First-principles data

| crystal | case | theory | remark | result |
|---|---|---|---|---|
| bare W(110) | reaction Mo(NMe2)4 → Mo(NMe2)3* + NMe2* (Mo(NMe2)4 = tetrakis(dimethylamido)molybdenum) at a full inhibitor layer of aniline (bound by aniline → C6H6N* + ½ H2; 2.7 per nm²), 1.48 nm² cell | optB88-vdW//r2SCAN+rVV10 | not checked against measurements; from a constrained structure, not a true saddle; its electronic state is in doubt | transition-state energy (relative to the separated reactants) 3.21 eV; activation barrier (from the adsorbed state) 4.20 eV; shift of the transition-state energy by the inhibitor (inhibited less uninhibited surface, each at its best site) 7.37 eV |
| α-cristobalite SiO2(101) with 4.9 Q³ silanols per nm² | reaction O-H* + Mo(PhEt)2 → O-Mo(PhEt)(PhEt·H)* (Mo(PhEt)2 = bis(ethylbenzene)molybdenum), simulation cell cross-section 1.63 nm² | optB88-vdW//r2SCAN+rVV10 | not checked against measurements | reaction energy (from the separated reactants to the adsorbed products) -0.97 eV |